DFT results

Crystal & Space group & Case & Theory & Remark & Result \\
\hline
HfTa3Si2 & Fmm2 & - & DFT-LDA & - & density of states within about 0.2 eV of the Fermi level 0.581 states/eV per atom \\
tetragonal TiIrRhCd & I-4m2, no. 119 & with the lattice vectors of TiIrRhIn & HSE12 & - & density of states within about 0.2 eV of the Fermi level 0.290 states/eV per atom; mean Fermi velocity 7.854 10⁵ m/s \\
monoclinic La2CdCu & Pm, no. 6 & with the lattice vectors of La2AuCu & r2SCAN+D3(BJ)-ATM+SOC & - & density of states within about 0.2 eV of the Fermi level 0.975 states/eV per atom; mean Fermi velocity 2.665 10⁵ m/s \\
Ge2SiC & Pmm2 & +3% biaxial strain in the (001) plane, other dimensions held & r2SCAN+D3(BJ)-ATM & - & density of states within about 0.2 eV of the Fermi level 0.204 states/eV per atom; mean Fermi velocity 9.047 10⁵ m/s \\
monoclinic Ti2CuAl3 & Pm, no. 6 & - & DFT-LDA & - & density of states within about 0.2 eV of the Fermi level 0.537 states/eV per atom \\
tetragonal KNi2Se2 & I4/mmm, no. 139 & P = 4 GPa & HISS & doubtful: it relaxed to a cell whose proportions differ from the given one's by over 8% & density of states within about 0.2 eV of the Fermi level 0.554 states/eV per atom \\
CsCl-type RhIn & Pm-3m, no. 221 & +1.6% biaxial strain in (110), no Poisson relaxation & SCAN & - & density of states within about 0.2 eV of the Fermi level 0.585 states/eV per atom; mean Fermi velocity 4.078 10⁵ m/s; energy relative to the unstrained cell 6.770 meV/atom; mean in-plane stress, positive in tension 5.515 GPa \\
rhombohedral Hf2RuAl3 & R-3m, no. 166 & - & HISS & - & density of states within about 0.2 eV of the Fermi level 0.500 states/eV per atom \\
trigonal La2C & P-3m1, no. 164 & with the lattice vectors of Y2C & r2SCAN+D3(BJ)-ATM & - & density of states within about 0.2 eV of the Fermi level 0.417 states/eV per atom; mean Fermi velocity 2.896 10⁵ m/s; Drude plasma energy (mean over directions) 2.102 eV; Drude plasma energy (in the basal plane) 1.965 eV; Drude plasma energy (along c) 2.350 eV; resistivity times mean free path, ρλ (mean over directions) 47.86 10⁻¹⁶ Ω m² \\
cubic BaPt4Cd & F-43m, no. 216 & biaxially strained by +2% in the (001) plane & DFT-LDA & - & density of states within about 0.2 eV of the Fermi level 0.721 states/eV per atom; energy relative to the unstrained cell 8.617 meV/atom; mean in-plane stress, positive in tension 3.520 GPa \\
tetragonal ZrIr2As2 & I4/mmm, no. 139 & with the lattice vectors of ZrCo2As2 & DFT-LDA & - & density of states within about 0.2 eV of the Fermi level 0.695 states/eV per atom \\
tetragonal Zr3RuCd2 & P4/mmm, no. 123 & - & PBEsol+SOC & - & density of states within about 0.2 eV of the Fermi level 0.866 states/eV per atom \\